| compound | symmetry | system | theory | result |
|---|---|---|---|---|
| (1 0 0)-oriented orthorhombic PbSi₂C₃ surface | Imm2 | 6.5 Å thick film | PBE+D3 | electron affinity (EA) 4.73 eV |
| (112̄0)-oriented rhombohedral LiMoC₂ surface | R3̄m | 6.1 Å thick film | r2SCAN | γ_surf 0.97 J/m² |